r2SCAN with HSE06 band edges gives Co3Sr on amorphous HfSiO4 (remark: a learned potential made the glass; doubtful) a p-type SBH of 5.09 eV. r2SCAN+rVV10 predicts that P-3m1 ZrTe2(0001) on I4/mmm BaO2(110) (remark: this method failed a lab check: work of separation) has a work of separation W_sep of 0.413 J/m^2. r2SCAN+rVV10 with HSE06 band edges gives the YF3(010) (β-YF3 type)/Mg(0001) interface an n-type SBH of 2.70 eV. r2SCAN+rVV10 predicts that SnO2(101) covered by AlPO4(0001) has a work of separation W_sep of 1.92 J/m^2, a shortest interfacial contact distance of 1.77 Å and an interfacial dipole energy of 1.56 eV.